Crystal & Symmetry & Functional & Film's extinction coefficient k at 248 nm & Film's refractive index n at 248 nm \\
\hline
CuCoO$_2$ & No. 131 & r2SCAN+U with the gap of HSE06, with independent particles & 0.84 & 2.27 \\